- Sr₂ThO₄ (strontium thorium oxide) (space group Pbam, No. 55), (110) surface plane: r2SCAN surface energy 1.00 J/m2
- Hg₅Ga₂Se₈ (mercury gallium selenide) (space group I4̄m2, No. 119): r2SCAN+rVV10 bulk modulus 44 GPa
- Tb₂SnTe (terbium tin telluride) (space group I4₁/amd, No. 141): HSE06 (remark: 4f levels left out) calculated band gap 0.00 eV
- LaOs₂Si₂ (lanthanum osmium silicide) (space group I4/mmm, No. 139): r2SCAN, for its lowest face surface energy 1.41 J/m², work function 2.04 eV